Si(100)-(2×1), with one H on each dimer atom, band of the Si-H stretch of SiH bonded to three Si (the 3rd highest in wavenumber of 3 such; one mode per cell) at the reacting site after the step Si-H* + Ir(acac)3 → Si-Ir(acac)2* + Hacac, 1.2 nm² cell / r2SCAN+rVV10 (remark: the product may have lower forms) / average length of the bonds undergoing the stretching vibration 1.497 Å / bond-parallel Cartesian force constant k∥ between the two bonded atoms 15.6 eV/Å²
polar o-HfO₂ with 6.25% of the cations replaced by Lu and 1.56% of the O sites left vacant as compensation, (111) film, εxx = εyy = 0%, single SQS cell (Hf₃₀Lu₂O₆₃) / r2SCAN+rVV10 (remark: not checked against measurements) / calculated bandgap energy (counting any defect levels) 3.81 eV
GaAs (space group F-43m), Be on Ga's site at the As core of the perfect 60° dislocation, Burgers vector 1/2⟨110⟩, line along ⟨110⟩, glide plane (111), core structure: glide set, with a 5/7 ring and a single period, one defect per 16.0 Å of line / dielectric-dependent r2SCAN hybrid on r2SCAN geometries (remark: the same calculation in r2SCAN missed its lab check in Si; includes the potential of a charged line, which depends on the cell) / segregation energy to the dislocation for charge state -1, sign chosen so that positive means attraction 0.06 eV
amorphous indium gallium zinc oxide with an atomic ratio of In:Ga:Zn = 1:3:6, O atom (bonded to 1 In, 2 Ga and 1 Zn; 2.58 Å from the defect) at an O vacancy (charge 0; the missing O was bonded to 1 Ga and 3 Zn; nearest metals Zn at 1.7 Å, Zn at 1.7 Å, Zn at 1.9 Å, Ga at 2.1 Å and Ga at 3.3 Å) / r²SCAN (remark: not checked against measurements; a learned potential made the glass; with the core hole its sign may differ) / initial-state O 1s core-level binding energy shift relative to the O average in the defect-free film -0.08 eV / initial-state oxygen 1s core-electron binding energy minus that of the same atom without the defect -0.06 eV
gaseous La(CF3)2, name: bis(trifluoromethyl)lanthanum / G0W0@ωB97X-D3(BJ)//ωB97X-D3(BJ) (remark: not checked against measurements) / vertical ionization energy from occupied level 7 (counted from the HOMO, degenerate levels as one) 16.2 eV / vertical ionization energy from occupied level 8 (counted from the HOMO, degenerate levels as one) 18.1 eV / vertical ionization energy from occupied level 9 (counted from the HOMO, degenerate levels as one) 18.7 eV / vertical ionization energy from occupied level 10 (counted from the HOMO, degenerate levels as one) 19.4 eV / vertical ionization energy from occupied level 11 (counted from the HOMO, degenerate levels as one) 22.6 eV / vertical ionization energy from occupied level 12 (counted from the HOMO, degenerate levels as one) 25.9 eV
a shorted capacitor of polar (Pca21) Hf0.5Zr0.5O2 (001) between RuAl(110) electrodes, 8 cation planes thick, ordered alloy, CsCl-type RuAl strained to fit the film, abrupt single-domain model, polarization counted from cubic fluorite, with 1/2 O removed and 1/2 N added for each outermost cation at its top interface, polarized toward the top interface, planes counted from the interface that the polarization points away from / r2SCAN+rVV10 (remark: not checked against measurements) / local density of states at the Fermi energy in cation plane 7 0.0054 per eV per cation / local density of states at the Fermi energy in cation plane 8 0.10 per eV per cation
dititanium nitride (space group P4₂/mnm, #136), vacancy-mediated Bi diffusion, Ti-site substitutional–vacancy pair, vacancy also on the Ti site / r²SCAN (remark: not checked against measurements; activation energies built on it missed their lab check) / migration energy along [001] 3.16 eV / upper-bound activation energy for migration in three dimensions 3.54 eV / energy of the highest solute–vacancy exchange transition state above the lowest-energy solute–vacancy pair 3.16 eV
niobium arsenide (space group I4₁md, #109), freestanding 0.69-nm-thick (100)-oriented thin film, 4 atomic planes, ordered array of 2.4 N adatoms per nm² on the upper surface, at 300 K, current flow in the [001] direction / r²SCAN (remark: not checked against measurements; magnetic here, unlike the bulk, perhaps spuriously; functionals differ widely on its moments) / Sharvin conductance per width GSh/W at a Fermi-level offset of -0.2 eV 1.11 G₀/nm / Sharvin conductance per width GSh/W at a Fermi-level offset of -0.1 eV 0.925 G₀/nm / Sharvin conductance per width GSh/W at a Fermi-level offset of +0.1 eV 0.715 G₀/nm / Sharvin conductance per width GSh/W at a Fermi-level offset of +0.2 eV 1.13 G₀/nm
a bilayer of SnSSe (Se-Sn-S from the bottom) on ZrS2 sliding from AbC AcB to AbC BaC stacking, sites lettered from the bottom, anions in capitals, strained to a common lattice / optB86b-vdW (remark: not checked against measurements; sensitive to the choice of valence shells) / interlayer adhesion energy in AbC AcB stacking 21.26 meV/Å² / energy barrier to interlayer sliding away from AbC AcB stacking 21.65 meV per unit cell / sliding barrier per unit area out of AbC AcB stacking 1.826 meV/Å² / energy barrier to interlayer sliding away from AbC BaC stacking 5.54 meV per unit cell / peak interlayer shear stress out of AbC AcB stacking 367 MPa
abstraction NbI₅(g) + SiH₃(g) → NbI₄(g) + SiH₃I(g) / ωB97X-D3(BJ) / ΔS of reaction at 1 bar and 298 K 4.6 J/(mol K)
indium phosphide (space group F4̄3m, #216), ordered alloy with C substituting for 1 of 8 In atoms, cell formula In₇CP₈, SG R3m, charge 0, tensile axis [111], other σij = 0 / r²SCAN (remark: the cell distorts with no load, and only one orientation of that was followed) / lateral strain in the [11̄0] direction at 1% elongation -0.2 % / lateral strain in the [11̄0] direction at 2.5% elongation -0.6 % / lateral strain in the [11̄0] direction at 5% elongation -1.0 % / lateral strain in the [11̄0] direction at 7.5% elongation -1.4 % / lateral strain in the [11̄0] direction at 10% elongation -1.6 % / lateral strain in the [11̄0] direction at 12.5% elongation -1.9 %
NiSi(010) surface step SiCl₃I(ad) → SiCl₂I(ad) + Cl(ad) (Ni/Si-terminated, cell edges b < a < c) / RPBE//rev-vdW-DF2 (remark: not checked against measurements) / energy change of the surface reaction, each species adsorbed on its own -1.00 eV
Hf-site In near the a-HfO₂/a-InGa₃Zn₂O₈ interface, interface 1, depth 1.8 Å into a-HfO₂, 6 oxygen neighbors / TASK (remark: one site in one model; involves a charge at which the stack's own anions bond to each other; the same calculation in HSE06 missed its lab check) / E(+1/-1) − EV, with EV of amorphous InGa₃Zn₂O₈ 0.67 eV
decomposition of AlH(CH₃)₂* to AlH(CH₃)* + CH₃* on the (110) face of IrAl terminated by both aluminum and iridium and carrying 3.9 Al adatoms per square nanometer, surface cell area 1.02 nm² / harmonic transition-state theory on optB88-vdW//rev-vdW-DF2 (remark: the same calculation in rev-vdW-DF2 missed its lab check on clean surfaces' barriers; an adsorbed state may be short-lived; the saddle is mainly another motion than the bond's breaking) / log10 of the site-normalized backward rate constant in s⁻¹ at unit coverages, 300 °C -3.7
gaseous GeHI3, name: triiodogermane / binary-encounter-Bethe (BEB) theory on G0W0 levels//ωB97X-D3(BJ) (remark: not checked against measurements) / electron energy at which the ionization cross section peaks 53 eV
product complex of the vapor-phase ligand redistribution WCl₅ + Ga(CH₃)₃ → W(CH₃)Cl₄ + Ga(CH₃)₂Cl, calculated as a doublet / PW6B95-D3(BJ)//ωB97X-D3(BJ) (remark: not checked against measurements; strong spin-orbit coupling is left out) / enthalpy relative to the separated reactants at 298 K -127.7 kJ mol⁻¹